First-principles data

Crystal & Space group & System & Theory & Remark & Result \\
\hline
C54 titanium disilicide(110) surface & - & film thickness 6.2 Å & DFT (r2SCAN) & - & mean distance to the nearest neighbour 2.388 Å; distance between the film's outermost nuclei 5.535 Å; shortest distance between two atoms 2.341 Å \\
GaZnNO(010) surface & Pmc2_1 & film thickness 5.6 Å & DFT (LDA) & - & ionization energy 6.2 eV \\
Zn2Zr3O & P4_132 & - & MACE-MPA-0 (machine-learned potential) & without LO-TO splitting & highest zone-center phonon 403 cm⁻¹ \\
Pt2Ir & P-3m1 & Fe(Ir) center, 1 in every 9 substituted & DFT (LDA) & - & density of states within about 0.4 eV of the Fermi level 1.355 states/eV per atom; spin polarisation near the Fermi level 1.68 %; net spin moment of the cell 4.075 μB; largest spin moment on one atom 2.867 μB \\
NiTi2ZrSi4 & Pm & neutral Vac(Ni) center, 32-atom simulation cell & DFT-PBEsol & - & density of states within about 0.4 eV of the Fermi level 0.555 states/eV per atom \\
MnP-type rhodium monoarsenide & - & - & hybrid DFT (HSE06) & doubtful: it includes the strain energy of another functional's geometry & formation energy -0.7 eV per atom \\
Co2CsP2(100) surface & I4/mmm & film thickness 3.6 Å & hybrid DFT (HSE06) & - & calculated band gap 0.0 eV \\
In2Ga2PAs3 & P3m1 & neutral Ga-on-P antisite, 32-atom cell, from the pure elements & PBEsol+D3(BJ) & doubtful: it includes the strain energy of another functional's geometry & formation energy 1.6 eV \\
bismuth cuprate(100) surface & I4/mmm & film thickness 9.8 Å & DFT (LDA) & doubtful: it includes the strain energy of another functional's geometry & surface energy 1.1 J/m² \\
SnBa2Te3(001) surface & C2/c & film thickness 4.5 Å & hybrid DFT (HSE06) & - & calculated band gap 1.4 eV \\
Sn4As3S & Cmmm & Pb substituting for Sn (next to 5 As and 1 S), 1 in 16 & DFT-PBEsol & - & density of states within about 0.4 eV of the Fermi level 0.416 states/eV per atom \\
MoTa3As3P & Cm & - & r²SCAN+SOC & - & density of states within about 0.4 eV of the Fermi level 0.357 states/eV per atom \\
HgPd(001) surface & P2_13 & film thickness 13.0 Å & r²SCAN+SOC & doubtful: it includes the strain energy of another functional's geometry & surface energy 0.8 J/m² \\
Sn2Ti2ZrS10 & P3m1 & neutral Zr(Ti) center (site 2 of 2), 45-atom supercell, referenced to the pure elements & vdW-DF & doubtful: it includes the strain energy of another functional's geometry & formation energy -0.8 eV \\
BiZnMg & - & neutral Vac(Zn) center in a sheet, 24-atom simulation cell & WC & doubtful & work function 4.1 eV \\
ordered Zr0.5Ti0.5Si2(100) surface & Pmma & film thickness 10.8 Å & hybrid DFT (HSE06) & doubtful: it includes the strain energy of another functional's geometry & surface energy 1.6 J/m² \\